DFT results

A Ga atom (bonded to 4 O; to 5 O without the defect; 3.90 Å from the defect) at an O vacancy (charge 0; the missing O was bonded to 1 In and 3 Ga; nearest metals Ga at 1.4 Å, In at 2.0 Å, Ga at 2.3 Å, Ga at 2.6 Å and Ga at 3.5 Å) in a-In–Ga–Zn–O with cation ratio In:Ga:Zn = 1:2:1 was studied in DFT (r2SCAN) (remark: such values missed their lab check; a learned potential made the glass), where its ⁷¹Ga NMR quadrupolar coupling parameter C_Q equals 16.3 MHz and its quadrupole asymmetry parameter η equals 0.68.
A Ga atom (bonded to 4 O; 3.81 Å from the defect) at interstitial H (charge +1; as a hydroxyl; nearest metals Ga at 2.4 Å, Zn at 2.5 Å, Ga at 2.6 Å, Zn at 3.1 Å and Zn at 3.1 Å) in amorphous gallium zinc oxide with an atomic Ga:Zn ratio of 1:1 was studied in HSE06 on r2SCAN geometries (remark: such values missed their lab check; a learned potential made the glass; includes a lasting rearrangement of the glass), where its ⁷¹Ga NMR quadrupolar coupling parameter C_Q equals 17.9 MHz.
A Ga atom (bonded to 4 O at 1.80 to 1.85 Å) in amorphous indium gallium oxide with an atomic In:Ga ratio of 1:5 (defect-free, melt-quenched sample 4) was studied in DFT (r2SCAN) (remark: such values missed their lab check; a learned potential made the glass), where its ⁷¹Ga NMR quadrupolar coupling parameter C_Q equals 5.2 MHz and its quadrupole asymmetry parameter η equals 0.76.
Within LAK on r2SCAN geometries, a Ga atom (bonded to 4 O; to 5 O without the defect; 3.95 Å from the defect) at interstitial H (charge -1; as a hydroxyl; nearest metals Ga at 2.3 Å, Ga at 2.6 Å, In at 2.6 Å, Ga at 2.7 Å and In at 2.7 Å) in amorphous In-Ga oxide (In:Ga = 1:1) (remark: such values missed their lab check; a learned potential made the glass; metals trap two of the electrons, and in HSE06 such forms are almost never as stable as charge +1; includes a lasting rearrangement of the glass) is found to have a ⁷¹Ga NMR quadrupolar coupling parameter C_Q of -20.3 MHz.
A Ga atom (bonded to 4 O at 1.81 to 1.91 Å) in amorphous gallium zinc oxide with an atomic Ga:Zn ratio of 5:1 (defect-free, melt-quenched sample 6) was studied in HSE06 on r2SCAN geometries (remark: such values missed their lab check; a learned potential made the glass), where its ⁷¹Ga NMR quadrupolar coupling parameter C_Q equals 27.0 MHz.
Within DFT (r2SCAN), a Ga atom (bonded to 4 O; 2.93 Å from the defect) at an O vacancy with one H 2.2 Å away (charge -1; as H on metal; the missing O was bonded to 2 In and 1 Ga; the metals nearest to the vacant site are In at 1.4 Å, In at 1.9 Å, Ga at 2.9 Å, Zn at 3.0 Å and Ga at 3.1 Å) in amorphous InGaZnO4 of low density (5.53 g/cm³) (remark: such values missed their lab check; a learned potential made the glass; it may ionize in a larger cell; metals trap two of the electrons, and in HSE06 such forms are almost never as stable as charge +1) is found to have a ⁷¹Ga NMR quadrupolar coupling parameter C_Q of 14.6 MHz and a quadrupole asymmetry parameter η of 0.35.
Within HSE06 on r2SCAN geometries, a Ga atom (with a share of the trapped electrons; neighbours O at 1.88, 1.92 and 2.06 Å; nearest metal Ga at 2.47 Å; 1.7 Å from the defect) at an O vacancy holding one H (charge -1; as H on metal; the missing O was bonded to 2 Ga and 1 Zn; nearest metals Ga at 1.3 Å, Ga at 1.7 Å, Zn at 2.1 Å, Ga at 3.0 Å and Ga at 3.5 Å) in a-In–Ga–Zn–O with cation ratio In:Ga:Zn = 1:4:1 (remark: such values missed their lab check; a learned potential made the glass; metals trap two of the electrons, and in HSE06 such forms are almost never as stable as charge +1) is found to have a ⁷¹Ga NMR quadrupolar coupling parameter C_Q of -31.6 MHz and a quadrupole asymmetry parameter η of 0.66.
Within LAK on r2SCAN geometries, a Ga atom (bonded to 4 O; to 5 O without the defect; 3.02 Å from the defect) at interstitial H (charge -1; as H on metal; nearest metals In at 1.7 Å, Zn at 2.2 Å, Ga at 3.0 Å, In at 3.1 Å and In at 3.5 Å) in a-In–Ga–Zn–O with cation ratio In:Ga:Zn = 10:1:1 (remark: such values missed their lab check; a learned potential made the glass; usually not the lowest form at this charge; includes a lasting rearrangement of the glass) is found to have a ⁷¹Ga NMR quadrupolar coupling parameter C_Q of 18.4 MHz.
Within LAK on r2SCAN geometries, a Ga atom (with a share of the trapped electrons; neighbours O at 1.89, 1.90 and 1.99 Å; nearest metal Zn at 2.43 Å; 3.12 Å from the defect) at interstitial H (charge -1; as a hydroxyl; nearest metals Ga at 2.4 Å, Zn at 2.7 Å, Ga at 2.8 Å, Ga at 3.0 Å and Ga at 3.0 Å) in amorphous gallium zinc oxide with an atomic Ga:Zn ratio of 2:1 (remark: such values missed their lab check; a learned potential made the glass; metals trap two of the electrons) is found to have a ⁷¹Ga NMR quadrupolar coupling parameter C_Q of -23.3 MHz and a quadrupole asymmetry parameter η of 0.58.
A Ga atom (bonded to 4 O at 1.82 to 1.91 Å) in amorphous Ga-Zn oxide (Ga:Zn = 1:5) (defect-free, quenched sample 5) was studied in DFT (r2SCAN) (remark: such values missed their lab check; a learned potential made the glass), where its ⁷¹Ga NMR quadrupolar coupling parameter C_Q equals -16.5 MHz and its quadrupole asymmetry parameter η equals 0.67.
Within DFT (r2SCAN), a Ga atom (bonded to 4 O; 2.33 Å from the defect) at interstitial H (charge -1; as a hydroxyl; nearest metals Ga at 2.3 Å, Ga at 2.6 Å, Zn at 2.6 Å, Ga at 2.7 Å and In at 2.9 Å) in amorphous In-Ga-Zn oxide (In:Ga:Zn = 3:2:1) (remark: such values missed their lab check; a learned potential made the glass; it may ionize in a larger cell; metals trap two of the electrons, and in HSE06 such forms are almost never as stable as charge +1) is found to have a ⁷¹Ga NMR quadrupolar coupling parameter C_Q of 25.0 MHz and a quadrupole asymmetry parameter η of 0.72.
Within HSE06 on r2SCAN geometries, a Ga atom (bonded to 4 O; 3.29 Å from the defect) at interstitial H (charge +1; as a hydroxyl; nearest metals Zn at 2.5 Å, Ga at 2.5 Å, Zn at 2.6 Å, Zn at 2.9 Å and Zn at 3.1 Å) in amorphous gallium zinc oxide with an atomic Ga:Zn ratio of 1:2 (remark: such values missed their lab check; a learned potential made the glass; the sign means little, as η is near 1) is found to have a ⁷¹Ga NMR quadrupolar coupling parameter C_Q of 5.7 MHz.
A Ga atom (bonded to 5 O; to 4 O without the defect; 2.42 Å from the defect) at interstitial H (charge +1; as a hydroxyl; nearest metals Ga at 2.4 Å, In at 2.6 Å, Ga at 3.1 Å, Ga at 3.2 Å and In at 3.2 Å) in amorphous indium gallium oxide with an atomic In:Ga ratio of 1:2 was studied in DFT (r2SCAN) (remark: such values missed their lab check; a learned potential made the glass; includes a lasting rearrangement of the glass), where its ⁷¹Ga NMR quadrupolar coupling parameter C_Q equals -11.9 MHz and its quadrupole asymmetry parameter η equals 0.77.
A Ga atom (bonded to 4 O at 1.82 to 1.86 Å) in Ga2O3 (amorphous) (defect-free, melt-quenched sample 7) was studied in DFT (r2SCAN) (remark: such values missed their lab check; a learned potential made the glass; the sign means little, as η is near 1), where its ⁷¹Ga NMR quadrupolar coupling parameter C_Q equals 10.8 MHz and its quadrupole asymmetry parameter η equals 0.93.
A Ga atom (bonded to 4 O; 3.52 Å from the defect) at interstitial H (charge +1; as a hydroxyl; nearest metals Ga at 2.5 Å, Zn at 2.6 Å, In at 3.0 Å, Zn at 3.0 Å and Zn at 3.1 Å) in a-In–Ga–Zn–O with cation ratio In:Ga:Zn = 1:3:6 was studied in HSE06 on r2SCAN geometries (remark: such values missed their lab check; a learned potential made the glass), where its ⁷¹Ga NMR quadrupolar coupling parameter C_Q equals -14.3 MHz.
Within HSE06 on r2SCAN geometries, a Ga atom (bonded to 4 O; to 5 O without the defect; 2.07 Å from the defect) at an O vacancy holding one H (charge -1; as H on metal; the missing O was bonded to 3 In and 1 Ga; nearest metals In at 1.9 Å, Ga at 2.1 Å, In at 2.1 Å, In at 2.6 Å and In at 3.3 Å) in amorphous indium gallium oxide with an atomic In:Ga ratio of 2:1 (remark: such values missed their lab check; a learned potential made the glass; the structure isn't a minimum in HSE06; it may ionize in a larger cell; metals trap two of the electrons, and in HSE06 such forms are almost never as stable as charge +1) is found to have a ⁷¹Ga NMR quadrupolar coupling parameter C_Q of 20.5 MHz.